1. Al2Cu4NbTi [Pmm2, No. 25]: GGA-PBEsol density of states within about 0.2 eV of the Fermi level 0.729 states/eV per atom, shear modulus (Hill average) 66.39 GPa, Young's modulus (Hill average) 173.2 GPa, Poisson's ratio (Hill average) 0.305, longitudinal speed of sound in a polycrystal 5.896 km/s, transverse speed of sound in a polycrystal 3.125 km/s
2. AlBa3O [Pm-3m, No. 221]: r²SCAN density of states within about 0.2 eV of the Fermi level 0.956 states/eV per atom
3. Au2MgMo [P4/mmm, No. 123], at the lattice parameters of MgMoIr2: HSE06 density of states within about 0.2 eV of the Fermi level 0.264 states/eV per atom, mean Fermi velocity 8.724 10⁵ m/s
4. AuLaSb [P3m1, No. 156]: r²SCAN density of states within about 0.2 eV of the Fermi level 0.549 states/eV per atom, mean Fermi velocity 4.229 10⁵ m/s, Drude plasma energy (mean over directions) 3.265 eV, Drude plasma energy (in the basal plane) 3.125 eV, Drude plasma energy (along c) 3.529 eV, resistivity times mean free path, ρλ (mean over directions) 21.00 10⁻¹⁶ Ω m²
5. Ag5Zn [Pmmm]: HSE06 density of states within about 0.2 eV of the Fermi level 0.232 states/eV per atom
6. GeRu2 [P-62m, No. 189]: OFR2 density of states within about 0.2 eV of the Fermi level 0.838 states/eV per atom
7. Ag2CuW [I4/mmm, No. 139], at the lattice parameters of WRh2Cu: GGA-PBEsol density of states within about 0.2 eV of the Fermi level 0.706 states/eV per atom, mean Fermi velocity 2.979 10⁵ m/s, Drude plasma energy (mean over directions) 3.858 eV, Drude plasma energy (in the basal plane) 4.009 eV, Drude plasma energy (along c) 3.538 eV, resistivity times mean free path, ρλ (mean over directions) 12.13 10⁻¹⁶ Ω m²
8. NbPd4Ti [Pmmm, No. 47]: optB88-vdW density of states within about 0.2 eV of the Fermi level 0.714 states/eV per atom